According to SOGGA, PbGeSi3 (space group Imm2) has a density of states within about 0.4 eV of the Fermi level of 0.082 states/eV per atom.
At the LDA level, Mo substituting for Zr (site 4 of 4) in ZrTiN2 (space group P4mm) (12.5% Mo) shows a density of states within about 0.4 eV of the Fermi level of 0.431 states/eV per atom.